Pb₂CGe in P3m1, #156 | r2SCAN | density of states within about 0.4 eV of the Fermi level: 0.273 states/eV per atom
FePt2Ni in Cmmm | optB88-vdW | density of states within about 0.4 eV of the Fermi level: 0.976 states/eV per atom | spin polarisation near the Fermi level: -53.28 % | largest spin moment on one atom: 3.179 μB
Pt2Pd3Li in P4/mmm | AM05 | density of states within about 0.4 eV of the Fermi level: 1.215 states/eV per atom
intermetallic TiNi₃ in Fmmm, #69 | OFR2 | density of states within about 0.4 eV of the Fermi level: 0.942 states/eV per atom